Simulation summary

Ti-doped InGaZnO4 (R3m, 6.25% of Zn sites, 7.7×10²⁰ cm⁻³), crystal with Ga and Zn segregated by layer, superlattice of neutral dopant atoms, dopant-free r2SCAN cell parameters by r2SCAN (remark: not checked against measurements) → mean Δa/a0 (free cell) 0.260 %, (c − c₀)/c₀ expected on cell optimisation 0.341 %, relative linear expansion perpendicular to c expected on cell optimization 0.220 %, relative change in lattice parameter per unit dopant concentration 3.39 Å3, theoretical lattice-strain contribution to the doping-induced band gap change -0.032 eV
freestanding ZrO2 membrane with (112) faces and 3 cation layers, derived from the tetragonal P42/nmc polymorph, indices based on a 3.6 × 3.6 × 5.2 Å unit cell, bare surfaces, symmetry preserved by one-shot HSE06 on r2SCAN+rVV10 orbitals and geometries (remark: not checked against measurements) → energy of the uncleaved crystal above the bulk monoclinic phase (space group P21/c) 96.6 meV per cation
clean AlAs(110), gain peak (mostly the As-H stretch of AsH bonded to Al and C) in the infrared difference spectrum (after less before, reacting groups only, field normal to the surface, 20 cm-1 line width) of the step AsH2C(CH3)3(g) → AsHC(CH3)3* + H* (at two bonded surface atoms (bare Al and bare As)), cell area 1.4 nm² by r2SCAN+rVV10 (remark: the product may have lower forms) → harmonic vibrational wavenumber ν̃ 2163 cm-1
a-InGaZnO4 model prepared by cooling at 270 K/ps, Zn atom (bonded to 4 O; 3.36 Å from the defect) at an O vacancy holding one H (charge -1; as H on metal; the missing O was bonded to 2 In and 1 Ga; nearest metals Zn at 1.7 Å, In at 2.0 Å, In at 2.5 Å, Zn at 3.0 Å and Ga at 3.5 Å) by LAK on r2SCAN geometries (remark: such values missed their lab check; a learned potential made the glass; it may ionize in a larger cell; metals trap two of the electrons, and in HSE06 such forms are almost never as stable as charge +1) → ⁶⁷Zn quadrupole coupling C_Q (eQV_zz/h) 24.8 MHz